Calculated properties

triclinic Ag9GaS6 (P1) by r2SCAN + SOC -> valence-band spin splitting Δv 29 meV, spin splitting of the conduction band 0.00 meV, spin-splitting coefficient αCB 0.18 eV Å
orthorhombic SbF3 (Ama2) by r2SCAN + SOC -> valence-band spin splitting Δv 24 meV, linear-in-k valence-band spin-splitting parameter 0.12 eV Å, spin splitting of the conduction band 230 meV, spin-splitting coefficient αCB 0.99 eV Å
Cs2ZnSn (Cmcm) by r2SCAN + SOC -> valence-band spin splitting Δv 0.00 meV, linear-in-k valence-band spin-splitting parameter 0.00 eV Å, spin splitting of the conduction band 0.00 meV, spin-splitting coefficient αCB 0.00 eV Å
tetragonal Ba3TiO5 (I4/mcm) by r2SCAN + SOC -> valence-band spin splitting Δv 0.00 meV, linear-in-k valence-band spin-splitting parameter 0.00 eV Å, spin splitting of the conduction band 0.00 meV, spin-splitting coefficient αCB 0.00 eV Å
NaSrAlF6 (Pna21) by r2SCAN + SOC -> valence-band spin splitting Δv 0.00 meV, spin splitting of the conduction band 0.00 meV
triclinic C11H12OS2 (P-1) by r2SCAN + SOC -> valence-band spin splitting Δv 0.00 meV, linear-in-k valence-band spin-splitting parameter 0.00 eV Å, spin splitting of the conduction band 0.00 meV, spin-splitting coefficient αCB 0.00 eV Å
monoclinic RbSrPO4 (P2_1/m) by r2SCAN + SOC -> valence-band spin splitting Δv 0.00 meV, linear-in-k valence-band spin-splitting parameter 0.00 eV Å, spin splitting of the conduction band 0.00 meV, spin-splitting coefficient αCB 0.00 eV Å
monoclinic C4H8ClNO2S (P2_1/c) by r2SCAN + SOC -> valence-band spin splitting Δv 0.00 meV, linear-in-k valence-band spin-splitting parameter 0.00 eV Å, spin splitting of the conduction band 0.00 meV, spin-splitting coefficient αCB 0.00 eV Å
orthorhombic BaCaGe (Pnma) by r2SCAN + SOC -> valence-band spin splitting Δv 0.00 meV, linear-in-k valence-band spin-splitting parameter 0.00 eV Å, spin splitting of the conduction band 0.00 meV, spin-splitting coefficient αCB 0.00 eV Å
triclinic CHO (P-1) by r2SCAN + SOC -> valence-band spin splitting Δv 0.00 meV, linear-in-k valence-band spin-splitting parameter 0.00 eV Å, spin splitting of the conduction band 0.00 meV, spin-splitting coefficient αCB 0.00 eV Å
hexagonal WMo2Se2S4 (P-6m2) by r2SCAN + SOC -> valence-band spin splitting Δv 430 meV, spin splitting of the conduction band 3 meV
tetragonal Ba4SiP4 (P4_2/nmc) by r2SCAN + SOC -> valence-band spin splitting Δv 0.00 meV, linear-in-k valence-band spin-splitting parameter 0.00 eV Å, spin splitting of the conduction band 0.00 meV, spin-splitting coefficient αCB 0.00 eV Å
SrLa5F17 (Cm) by r2SCAN + SOC -> valence-band spin splitting Δv 0.00 meV, spin splitting of the conduction band 11 meV
monoclinic Tl5IF4 (C2/m) by r2SCAN + SOC -> valence-band spin splitting Δv 0.00 meV, linear-in-k valence-band spin-splitting parameter 0.00 eV Å, spin splitting of the conduction band 0.00 meV, spin-splitting coefficient αCB 0.00 eV Å
triclinic Pb2HgCrO6 (P-1) by r2SCAN + SOC -> valence-band spin splitting Δv 0.00 meV, linear-in-k valence-band spin-splitting parameter 0.00 eV Å, spin splitting of the conduction band 0.00 meV, spin-splitting coefficient αCB 0.00 eV Å
monoclinic CaAcTcN4 (P2_1/m) by r2SCAN + SOC -> valence-band spin splitting Δv 0.00 meV, linear-in-k valence-band spin-splitting parameter 0.00 eV Å, spin splitting of the conduction band 0.00 meV, spin-splitting coefficient αCB 0.00 eV Å
monoclinic SbBO3 (Cc) by r2SCAN + SOC -> valence-band spin splitting Δv 6 meV, spin splitting of the conduction band 140 meV
orthorhombic Rb2Cu2SeS (Amm2) by r2SCAN + SOC -> valence-band spin splitting Δv 0.00 meV, linear-in-k valence-band spin-splitting parameter 0.06 eV Å, spin splitting of the conduction band 0.00 meV
CsBaInF6 (Imma) by r2SCAN + SOC -> valence-band spin splitting Δv 0.00 meV, linear-in-k valence-band spin-splitting parameter 0.00 eV Å, spin splitting of the conduction band 0.00 meV, spin-splitting coefficient αCB 0.00 eV Å
orthorhombic CeIn2WO8 (Cmmm) by r2SCAN + SOC -> valence-band spin splitting Δv 0.00 meV, linear-in-k valence-band spin-splitting parameter 0.00 eV Å, spin splitting of the conduction band 0.00 meV, spin-splitting coefficient αCB 0.00 eV Å
Bi3ScO6 (R-3) by r2SCAN + SOC -> valence-band spin splitting Δv 0.00 meV, linear-in-k valence-band spin-splitting parameter 0.00 eV Å, spin splitting of the conduction band 0.00 meV, spin-splitting coefficient αCB 0.00 eV Å
C11H13FO4 (C2) by r2SCAN + SOC -> valence-band spin splitting Δv 0.00 meV, spin splitting of the conduction band 0.00 meV
GaBr2F (Pnna) by r2SCAN + SOC -> valence-band spin splitting Δv 0.00 meV, linear-in-k valence-band spin-splitting parameter 0.00 eV Å, spin splitting of the conduction band 0.00 meV, spin-splitting coefficient αCB 0.00 eV Å
tetragonal LiGaPo2 (I-42d) by r2SCAN + SOC -> valence-band spin splitting Δv 5 meV, linear-in-k valence-band spin-splitting parameter 0.35 eV Å, spin splitting of the conduction band 7 meV, spin-splitting coefficient αCB 0.63 eV Å